[r²SCAN molecular dynamics] GaAs(110), with one OH on each top Ga and one H on each top As, recoil ejection of AsH from the surface, kick along the outward normal to the group AsH as a whole, which has 3 As-Ga bonds to the surface and whose As lies 2.08 Å below the highest atom, 1.35 nm² cell at 0 K, one trajectory after a recoil of 8.669 eV: magnetization integrated over the atomic spheres of the AsH at 11.8 fs = 0.00 μ_B, magnetization integrated over the atomic spheres of the AsH at 23.8 fs = 0.00 μ_B, magnetization integrated over the atomic spheres of the AsH at 35.8 fs = 0.00 μ_B, magnetization integrated over the atomic spheres of the AsH at 51.66 fs = 0.00 μ_B, magnetization integrated over the atomic spheres of the AsH at 69.79 fs = 0.00 μ_B, magnetization integrated over the atomic spheres of the AsH at 93.94 fs = 0.62 μ_B